crystal	case	functional	remark	zinc 2p core-level binding energy minus its mean value in the film without defects [eV]
low-density amorphous InGaZnO4 (5.53 g/cm³)	Zn atom (neighbours O at 1.94, 1.99 and 2.02 Å; H at 1.65 Å; nearest metal Zn at 2.92 Å; 1.65 Å from the defect) at interstitial H (charge -1; as H on metal; nearest metals Zn at 1.7 Å, Zn at 1.7 Å, Ga at 3.3 Å, Zn at 3.5 Å and In at 3.7 Å)	LAK ΔSCF on r²SCAN geometries	not checked against measurements; a learned potential made the glass; usually not the lowest form at this charge; without the cell's charged background, about 0.2 eV higher per unit of positive charge	-0.33
a-InZnO (In:Zn = 1:3)	Zn atom (neighbours O at 1.94, 1.97, 1.99 and 2.09 Å; nearest metal Zn at 2.94 Å; 2.28 Å from the defect) at interstitial H (charge +1; as a hydroxyl; nearest metals Zn at 2.3 Å, Zn at 2.3 Å, Zn at 2.5 Å, Zn at 2.5 Å and In at 2.6 Å)	LAK ΔSCF on r²SCAN geometries	not checked against measurements; a learned potential made the glass; without the cell's charged background, about 0.2 eV higher per unit of positive charge	0.42
a-In–Ga–Zn–O with cation ratio In:Ga:Zn = 1:3:6	Zn atom (neighbours O at 1.90, 1.93, 2.10 and 2.19 Å; nearest metal Zn at 2.66 Å; 3.9 Å from the defect) at interstitial H (charge +1; as a hydroxyl; nearest metals Zn at 2.5 Å, In at 2.5 Å, Zn at 2.8 Å, In at 2.8 Å and Zn at 2.8 Å)	HSE06 ΔSCF on r²SCAN geometries	not checked against measurements; a learned potential made the glass; without the cell's charged background, about 0.2 eV higher per unit of positive charge	0.66
amorphous In-Ga-Zn oxide (In:Ga:Zn = 1:1:2)	Zn atom (with a share of the trapped electrons; neighbours O at 1.95, 2.05 and 2.16 Å; nearest metal Ga at 2.39 Å; 3.61 Å from the defect) at an O vacancy holding one H (charge -1; as H on metal; the missing O was bonded to 1 Ga and 2 Zn; nearest metals Zn at 1.6 Å, Zn at 1.9 Å, Ga at 2.0 Å, Zn at 2.9 Å and Ga at 3.3 Å)	HSE06 ΔSCF on r²SCAN geometries	not checked against measurements; a learned potential made the glass; it may ionize in a larger cell; metals trap two of the electrons, and in HSE06 such forms are almost never as stable as charge +1; without the cell's charged background, about 0.2 eV higher per unit of positive charge	-0.14